{"formula": "m-phase Hf0.5Zr0.5O2 (P21/c) containing aluminum at 6.25% and phosphorus at 6.25% of all cations", "case": "fully relaxed Hf14Zr14Al2P2O64 supercell, one special quasi-random structure", "xc": "r2SCAN+rVV10", "remark": "a more distorted form of the stress-free monoclinic phase is lower", "Z*(Al), mean [e]": 3.38, "Z*(Hf), mean [e]": 5.11, "Z*(Zr), mean [e]": 5.18, "Z*(P), mean [e]": 4.07, "Z*(O), mean [e]": -2.48}